Computed values

substrate-free Hf<sub>0.5</sub>Zr<sub>0.5</sub>O<sub>2</sub> film 8 cation layers thick, cut parallel to the (112) plane of the tetragonal P42/nmc crystal, indexed on a 3.6 × 3.6 × 5.2 Å cell, Hf and Zr in alternate planes, with 3 × (O replaced by 2 F) on each face per 37 Å² cell by r2SCAN+rVV10 (remark: not checked against measurements; the film left that phase as it relaxed, and what it became depends on the search) => mean bond length of F bound to 3 cations (inside the film) 2.29 Å, mean Bader charge of F bound to 3 cations (inside the film) -0.81 e